The (11-20) surface of Sc6TaO12 (R-3) (9.2 Å film) was studied in PBEsol (remark: doubtful: the cells may differ in a second way, such as a distortion that only some of them made, so their differences needn't come from the stated change), where its surface energy γ equals 1.1 J/m².

Within optB86b-vdW, the RuRh2(11-20) surface (P-3m1, No. 164) (6.7 Å film) (remark: doubtful: it includes the strain energy of another functional's geometry) is found to have a surface energy γ of 3.0 J/m².

Within r2SCAN, the HfIn2(001) surface (I4_1/amd, No. 141) (20.1 Å film) is found to have a surface energy γ of 1.2 J/m².

Within PET-MAD-S 1.6 (machine-learned potential), the SrAu2SnSe4(010) surface (I222, No. 23) (7.9 Å film) is found to have a surface energy γ of 0.3 J/m².

Within HSE06, the HfZr3N2(010) surface (Amm2, No. 38) (11.4 Å film) (remark: doubtful: it includes the strain energy of another functional's geometry) is found to have a surface energy γ of 2.2 J/m².

Within HSE06, the VW3Cr4(110) surface (P4/mmm, No. 123) (8.4 Å film) (remark: doubtful: it includes the strain energy of another functional's geometry) is found to have a surface energy γ of 3.7 J/m².

The (110) surface of Ti2WNi (P4/mmm) (6.6 Å film) was studied in MACE-MPA-0 (machine-learned potential), where its surface energy γ equals 2.2 J/m².

the CsO4Br(001) surface (I4_1/amd, No. 141) (14.8 Å film) was studied in HSE12s (remark: doubtful: it includes the strain energy of another functional's geometry), where its surface energy γ equals 0.1 J/m².

Within BEEF-vdW, the SrMoF6(110) surface (I4/m, No. 87) (13.0 Å film) (remark: doubtful: it includes the strain energy of another functional's geometry) is found to have a surface energy γ of 0.4 J/m².

the MgY2GeO6(11-20) surface (R-3, No. 148) (10.8 Å film) was studied in r2SCAN, where its surface energy γ equals 1.3 J/m².

the ullmannite nickel antimonide sulfide(001) surface (5.9 Å film) was studied in r2SCAN, where its surface energy γ equals 0.5 J/m².

the VCu2(101) surface (I4/mmm, No. 139) (9.8 Å film) was studied in r2SCAN, where its surface energy γ equals 2.3 J/m².

Within PBEsol, the TiMnRh2(110) surface (P4/mmm, No. 123) (4.3 Å film) is found to have a surface energy γ of 2.1 J/m².

Within vdW-DF-cx, the (110) surface of Ni3AuZn2 (P4/mmm) (4.0 Å film) (remark: doubtful: it includes the strain energy of another functional's geometry) is found to have a surface energy γ of 2.1 J/m².

Within PBEsol+D3(BJ), the B2PAs(110) surface (I-42d, No. 122) (6.6 Å film) (remark: doubtful: it includes the strain energy of another functional's geometry) is found to have a surface energy γ of 2.4 J/m².

Within r2SCAN, the lanthanum fluoroselenide(11-20) surface (P6_3/mmc, No. 194) (8.4 Å film) is found to have a surface energy γ of 0.8 J/m².

the PtCu4Ga(10-10) surface (P-3m1, No. 164) (10.8 Å film) was studied in r2SCAN, where its surface energy γ equals 1.4 J/m².

the NaO4I(001) surface (C2/c, No. 15) (8.8 Å film) was studied in MACE-MPA-0 (machine-learned potential), where its surface energy γ equals 0.1 J/m².

The (101) surface of Ta3WMn2 (P4/mmm) (11.7 Å film) was studied in MACE-MPA-0 (machine-learned potential), where its surface energy γ equals 2.9 J/m².

The (100) surface of Al2S3 (C2/m) (14.9 Å film) was studied in LAK (remark: doubtful: it includes the strain energy of another functional's geometry), where its surface energy γ equals 0.2 J/m².

the WMo3Ru4(11-20) surface (P-6m2, No. 187) (5.5 Å film) was studied in HSE06 (remark: doubtful: it includes the strain energy of another functional's geometry), where its surface energy γ equals 2.9 J/m².

Within PBEsol, the (0001) surface of IrPd3As8 (R-3) (3.5 Å film) (remark: doubtful: the cells may differ in a second way, such as a distortion that only some of them made, so their differences needn't come from the stated change) is found to have a surface energy γ of 0.9 J/m².

The (010) surface of IrPdSi2 (P21/m) (3.5 Å film) was studied in PBEsol, where its surface energy γ equals 1.9 J/m².

the MgZn2S2Te(010) surface (Imm2, No. 44) (10.2 Å film) was studied in MS0 (remark: doubtful: it includes the strain energy of another functional's geometry), where its surface energy γ equals 0.4 J/m².

Within MACE-MPA-0 (machine-learned potential), the (100) surface of La2Pd2Te (P4/mbm) (7.8 Å film) is found to have a surface energy γ of 0.7 J/m².

The (001) surface of Al2MoO6 (P42/mnm) (17.1 Å film) was studied in LAK (remark: doubtful: it includes the strain energy of another functional's geometry), where its surface energy γ equals 1.5 J/m².

the Ba4PdAu(001) surface (C2/c, No. 15) (12.7 Å film) was studied in PBEsol, where its surface energy γ equals 0.4 J/m².

Within r2SCAN, the (10-11) surface of TaNiSi (R-3m) (6.6 Å film) is found to have a surface energy γ of 2.3 J/m².

Within PBEsol, the CePd2Si2(100) surface (I4/mmm, No. 139) (8.3 Å film) is found to have a surface energy γ of 1.7 J/m².

The (110) surface of Co5GaAl4 (P4/mmm) (8.0 Å film) was studied in PBEsol, where its surface energy γ equals 2.3 J/m².

the BaAuZn2Si(100) surface (I4mm, No. 107) (6.6 Å film) was studied in PET-OMat-S (machine-learned potential), where its surface energy γ equals 0.7 J/m².

The (010) surface of Sc2Pt2Ga3Al (Cm) (10.5 Å film) was studied in PBEsol, where its surface energy γ equals 1.7 J/m².